Calculated properties

Cu2LaO4S2Sb2 [I4/mmm], neutral Cu-site vacancy, supercell size: 44 atoms by LDA → DOS within ~0.4 eV of EF 0.377 states/eV per atom
ordered Sn0.1Ge0.3Si0.6 [Cm], neutral Si-site vacancy (site 5 of 6), 30-atom supercell, elemental reference states by r²SCAN (remark: doubtful) → defect formation enthalpy ΔHf 2.36 eV
As2BaCrCu [I-4m2], neutral antisite Cr on the As sublattice, supercell size: 25 atoms by r²SCAN → mean radial shift ⟨Δr⟩ of the defect's first neighbours (negative if inward) -0.214 angstrom, greatest distance moved by any host atom 0.344 angstrom
AuSnSb [P3m1], neutral Sn-on-Sb antisite, 27-atom cell by HSE06 (remark: doubtful) → DOS within ~0.4 eV of EF 0.451 states/eV per atom
Pt5Rh3 [I4/mmm], substitutional Zn impurity at the Pt site (next to 8 Pt and 4 Rh), doped with 20% zinc by r²SCAN+SOC → DOS within ~0.4 eV of EF 1.009 states/eV per atom
La2PdRu(110) surface [Fm-3m], 5.0-Å-thick slab by optB88-vdW → vacuum work function 2.85 eV
CdCu2GeSe3Te [Cm], substitutional P impurity at the Te site, substituted fraction x = 1/4 by SevenNet-l3i5 (machine-learned potential) → energy of substitution 0.46 eV
BiCuSeTe [R-3m], two-dimensional structure, layer count 2 by SevenNet-0+D3(BJ) (machine-learned potential) → cleavage energy 0.42 J m⁻²